With PBEsol, we obtain for the Hf-Zr-Fe compound HfZrFe$_{4}$ (P$\bar{3}$m1, #164) a density of states within about 0.4 eV of the Fermi energy of 1.001 states/eV per atom, a spin polarisation in the vicinity of the Fermi level of -8.89 % and a largest local spin magnetic moment μ$_{spin}$ of 1.686 μ_B.